NbO8Ti3 (P2/m, no. 10), under biaxial strain of +3% in the (100) plane / rVV10 / cell volume per atom: 11.3 Å3/atom